| compound | space group | case | method | remark | result |
|---|---|---|---|---|---|
| beta-gallium(III) oxide | C2/m, No. 12 | N on the O site, charge +2, spin 1/2, on the O site with 3 Ga at a mean 1.91 Å, about C1 symmetry, nucleus: Ga with 3 O at 1.81 to 1.84 Å and 1 N at 1.95 Å, 1.95 Å from the atom with the most spin | DFT-HSE06 | - | ⁶⁹Ga nuclear quadrupole coupling eQV_zz/h 19.9 MHz; asymmetry parameter η 0.85; Voronoi atomic spin population ρ 0.000 electrons; s-orbital spin population in the atom's PAW sphere -0.005 electrons; net p-electron spin within the atom's projector augmented-wave sphere -0.006 electrons; d contribution to the site's PAW-sphere spin magnetisation 0.007 electrons |
| hexagonal gallium(III) nitride | - | Sb on the N site, charge +2, spin 1, about C1 symmetry, nucleus: Ga with 3 N at 1.91 to 1.92 Å and 1 Sb at 2.44 Å, 2.44 Å from the atom with the most spin | PBEsol on HSE06 geometries | the ground state is unsure | ⁶⁹Ga nuclear quadrupole coupling eQV_zz/h 23.4 MHz; Voronoi atomic spin population ρ 0.025 electrons |
| IGZO | P2/m, No. 10 | Li on the Zn site, Ga and Zn ordered in rows, charge +1, spin 1, about C1 symmetry, nucleus: Ga with 4 O at 1.84 to 1.87 Å, 2.66 Å from the atom with the most spin | PBEsol on HSE06 geometries | - | ⁶⁹Ga nuclear quadrupole coupling eQV_zz/h 8.28 MHz; Voronoi atomic spin population ρ -0.002 electrons |